Calculated properties

Calculations on K2MnSbO6 in Pnma with a learned potential, on a structure that the potential relaxed and DFT didn't yield a volume after relaxation with a machine-learning interatomic potential instead of DFT of 15.42 Å³/atom, a MLIP formation energy (MLIP-relaxed structure, no DFT relaxation) of -1.771 eV/atom and a MLP-predicted formation energy with respect to competing phases for a structure relaxed by the MLP only, without DFT of 49 meV atom⁻¹.
With HSE06+D3, we obtain for AlGeSe3 in R-3 a net magnetization of 0.0 μB/atom.